Simulation summary

## Zr5Ge3 (space group P6_3/mcm, no. 193), 300 K
r2SCAN results
remark: metallic, and in good metals electrons carry most of the heat; the lattice part leaves out scattering by electrons, so may be too high
Wiedemann–Franz electronic thermal conductivity at 300 K: 17 W/mK
κ_L,a: 10 W/mK
κ_ph ∥ b: 10 W/mK
lattice thermal conductivity along the c axis: 15 W/mK

## Ni2In3 (space group P-3m1, no. 164), 300 K
r2SCAN results
remark: metallic, and in good metals electrons carry most of the heat; the lattice part leaves out scattering by electrons, so may be too high
Wiedemann–Franz electronic thermal conductivity at 300 K: 100 W/mK
lattice heat conductivity: 3.3 W/mK
lattice thermal conductivity without isotope scattering: 3.3 W/mK
lattice thermal conductivity at a grain size of 100 nm: 2.5 W/mK
lattice component of thermal diffusivity: 1.5 mm²/s
ρc_v: 2.26 MJ/(m³ K)
heat-capacity-weighted mean anharmonic linewidth relative to frequency (%): 2.6

## Ti5Ge3 (space group P6_3/mcm, no. 193), 300 K
r2SCAN results
remark: metallic, and in good metals electrons carry most of the heat; the lattice part leaves out scattering by electrons, so may be too high
Wiedemann–Franz electronic thermal conductivity at 300 K: 13 W/mK
κ_L,a: 12 W/mK
κ_ph ∥ b: 12 W/mK
lattice thermal conductivity along the c axis: 20 W/mK

## monoclinic CoGe (space group C2/m, no. 12), 300 K
r2SCAN results
remark: metallic, and in good metals electrons carry most of the heat; the lattice part leaves out scattering by electrons, so may be too high
Wiedemann–Franz electronic thermal conductivity at 300 K: 49 W/mK
lattice heat conductivity: 4.6 W/mK
lattice thermal conductivity without isotope scattering: 4.6 W/mK
lattice thermal conductivity at a grain size of 100 nm: 3.4 W/mK
lattice component of thermal diffusivity: 1.6 mm²/s
ρc_v: 2.94 MJ/(m³ K)
heat-capacity-weighted mean anharmonic linewidth relative to frequency (%): 2.1

## Zr3Cu (space group P4/mmm, no. 123), 300 K
r2SCAN results
remark: metallic, and in good metals electrons carry most of the heat; the lattice part leaves out scattering by electrons, so may be too high
Wiedemann–Franz electronic thermal conductivity at 300 K: 16 W/mK
lattice heat conductivity: 3.3 W/mK
lattice thermal conductivity without isotope scattering: 3.4 W/mK
lattice thermal conductivity at a grain size of 100 nm: 2.8 W/mK
lattice component of thermal diffusivity: 1.7 mm²/s
ρc_v: 1.97 MJ/(m³ K)
heat-capacity-weighted mean anharmonic linewidth relative to frequency (%): 4.2

## hexagonal close-packed Zr, 300 K
r2SCAN results
remark: metallic, and in good metals electrons carry most of the heat; the lattice part leaves out scattering by electrons, so may be too high
Wiedemann–Franz electronic thermal conductivity at 300 K: 17 W/mK
lattice heat conductivity: 12 W/mK
lattice thermal conductivity without isotope scattering: 13 W/mK
lattice thermal conductivity at a grain size of 100 nm: 9.7 W/mK
lattice component of thermal diffusivity: 7.1 mm²/s
ρc_v: 1.70 MJ/(m³ K)
heat-capacity-weighted mean anharmonic linewidth relative to frequency (%): 1.4
measured: thermal conductivity = 21.1 W/(m K) (hcp, 293 K)

## CoPtO2 (space group R-3m, no. 166), 300 K
r2SCAN+U results
remark: metallic, and in good metals electrons carry most of the heat; the lattice part leaves out scattering by electrons, so may be too high
electronic thermal conductivity at 300 K from the Wiedemann–Franz law (r2SCAN): 190 W/mK
κ_L,a: 130 W/mK
κ_ph ∥ b: 130 W/mK
lattice thermal conductivity along the c axis: 140 W/mK

## 4H-Ag, 300 K
r2SCAN results
remark: metallic, and in good metals electrons carry most of the heat; the lattice part leaves out scattering by electrons, so may be too high
Wiedemann–Franz electronic thermal conductivity at 300 K: 380 W/mK
κ_L,a: 3.1 W/mK
κ_ph ∥ b: 3.1 W/mK
lattice thermal conductivity along the c axis: 2.6 W/mK
measured: Ag (Fm-3m): thermal conductivity = 419 W/(m K) (293 K); Ag (fcc, Fm-3m): thermal conductivity = 418 W/(m K) (273 K)

## B11 TiAu, 300 K
r2SCAN results
remark: metallic, and in good metals electrons carry most of the heat; the lattice part leaves out scattering by electrons, so may be too high
Wiedemann–Franz electronic thermal conductivity at 300 K: 46 W/mK
lattice contribution to the thermal conductivity along a within one grain of size 100 nm: 7.4 W/mK
phonon thermal conductivity in the b direction inside one 100 nm grain: 7.4 W/mK
lattice thermal conductivity along the c axis within a single 100 nm grain: 4.8 W/mK

## B20 PtAl (space group P2_13, no. 198), 300 K
r2SCAN results
remark: metallic, and in good metals electrons carry most of the heat; the lattice part leaves out scattering by electrons, so may be too high
Wiedemann–Franz electronic thermal conductivity at 300 K: 32 W/mK
lattice heat conductivity: 6.9 W/mK
lattice thermal conductivity without isotope scattering: 7.0 W/mK
lattice thermal conductivity at a grain size of 100 nm: 4.6 W/mK
lattice component of thermal diffusivity: 2.7 mm²/s
ρc_v: 2.60 MJ/(m³ K)
heat-capacity-weighted mean anharmonic linewidth relative to frequency (%): 1.1

## kagome FeSn, 300 K
r2SCAN results
remark: metallic, and in good metals electrons carry most of the heat; the lattice part leaves out scattering by electrons, so may be too high
κ_e at 300 K (Wiedemann–Franz, PBEsol): 24 W/mK
κ_L,a: 6.2 W/mK
κ_ph ∥ b: 6.2 W/mK
lattice thermal conductivity along the c axis: 6.0 W/mK

## ScGe (space group Cmcm), at 300 K
r2SCAN results
remark: metallic, and in good metals electrons carry most of the heat; the lattice part leaves out scattering by electrons, so may be too high
Wiedemann–Franz electronic thermal conductivity at 300 K: 34 W/mK
lattice heat conductivity: 17 W/mK
lattice thermal conductivity without isotope scattering: 18 W/mK
lattice thermal conductivity at a grain size of 100 nm: 11 W/mK
lattice component of thermal diffusivity: 8.4 mm²/s
ρc_v: 2.02 MJ/(m³ K)
heat-capacity-weighted mean anharmonic linewidth relative to frequency (%): 0.51

## WC-type NbN (space group P-6m2), at 300 K
r2SCAN results
remark: metallic, and in good metals electrons carry most of the heat; the lattice part leaves out scattering by electrons, so may be too high
κ_e at 300 K (Wiedemann–Franz, PBEsol): 24 W/mK
lattice heat conductivity: 180 W/mK
lattice thermal conductivity without isotope scattering: 180 W/mK
lattice thermal conductivity at a grain size of 100 nm: 56 W/mK
lattice component of thermal diffusivity: 66 mm²/s
ρc_v: 2.79 MJ/(m³ K)
heat-capacity-weighted mean anharmonic linewidth relative to frequency (%): 0.20
measured: NbN (phase not stated): thermal conductivity = 4.2 W/(m K) (approximate value)

## Pd4Se (space group P-42_1c, no. 114), 300 K
r2SCAN results
remark: metallic, and in good metals electrons carry most of the heat; the lattice part leaves out scattering by electrons, so may be too high
Wiedemann–Franz electronic thermal conductivity at 300 K: 14 W/mK
κ_L,a: 1.6 W/mK
κ_ph ∥ b: 1.6 W/mK
lattice thermal conductivity along the c axis: 1.3 W/mK

## MnSn2 (space group I4/mcm, no. 140), 300 K
r2SCAN results
remark: metallic, and in good metals electrons carry most of the heat; the lattice part leaves out scattering by electrons, so may be too high
κ_e at 300 K (Wiedemann–Franz, PBEsol): 13 W/mK
κ_L,a: 2.2 W/mK
κ_ph ∥ b: 2.2 W/mK
lattice thermal conductivity along the c axis: 2.7 W/mK

## NiAs-type TiS, 300 K
r2SCAN results
remark: metallic, and in good metals electrons carry most of the heat; the lattice part leaves out scattering by electrons, so may be too high
Wiedemann–Franz electronic thermal conductivity at 300 K: 14 W/mK
lattice contribution to the thermal conductivity along a within one grain of size 100 nm: 12 W/mK
phonon thermal conductivity in the b direction inside one 100 nm grain: 12 W/mK
lattice thermal conductivity along the c axis within a single 100 nm grain: 21 W/mK